When the (010) facet of AlInTe3 (Cc) (19.3 Å thin film) is calculated with HSE06, the calculated lowest direct bandgap is 1.895 eV.
When SnGa4Co6Ge3 (C2) is calculated with PET-OMat-S (machine-learned potential), the transverse sound velocity vt of the polycrystalline aggregate is 2.494 km/s and the Debye temperature (elastic) is 345.7 K.
We ran PBEsol on indium-site zinc in In2Au5Pd (Pbam) (25% Zn substitution) and found that its electronic density of states near the Fermi level (within about 0.4 eV) is 0.357 states/eV per atom.
We ran DD-r²SCANH on InSiO3 (P-31m) and found that its median energy of optical transitions is 12.15 eV.